formula; theory; remark; result
a-Hf₀.₅₂Mg₀.₄₈O₁.₅₂; DFT-r2SCAN; a learned potential made the glass; static dielectric constant 16.095
a-C-B-Si (34 at.% B and 28 at.% Si, balance C, 2.035 g/cc); r2SCAN+rVV10; a learned potential made the glass; "Young's modulus 155.976 GPa; mean bond length 1.825 Å; formation energy 0.362 eV/atom; pressure -5.904 GPa"
a-Si₀.₅₅Y₀.₃₇Mg₀.₀₈O₁.₇₃; a learned potential; -; "density 3.473 g/cm³; number density 73.311 atoms/nm³; mean coordination of the cations 5.017"
amorphous aluminum zirconium barium oxynitride (Zr/(Al+Zr+Ba) = 0.25, Ba/(Al+Zr+Ba) = 0.2, N/(N+O) = 0.13); DFT-r2SCAN; a learned potential made the glass; static dielectric constant 13.019